Computed values

SCAN+rVV10 gives thorium thallium fluoride (ThTl2F6) (P-62m, no. 189) an energy of formation of -3.36 eV per atom.

r2SCANh predicts that ordered AlP0.2As0.4Sb0.4 (Imm2, no. 44) has a calculated band gap of 1.78 eV.

PBEsol gives ordered CaAs0.25P2.75 (P1, no. 1) (-1% (100) biaxial strain) (remark: without LO-TO splitting) a top optical phonon of 456 cm⁻¹.

HSE12 predicts that Zr2AuCu intermetallic (I4/mmm, no. 139) has a calculated band gap of 0.00 eV.